Task: estimate the r²SCAN+rVV10 result for an isolated B adatom on W(211) (remark: this method missed its lab check on barriers; the saddle lies beneath the surface; the program warned about an electronic state; the slab's magnetism may be an artefact).
Answer: adatom migration barrier for hopping in the second most favorable direction 1.660 eV

Q: What does DFT (PBEsol) give for a lone Sn adatom on pristine Si(100) (asymmetric dimers, p(2×2) periodicity) (remark: the same calculation in r2SCAN+rVV10 missed its lab check on barriers; probably depends on the cell's size; assumes that the spin changes freely along the path)?
A: The adatom migration barrier for hopping in the second most favorable direction is 0.526 eV.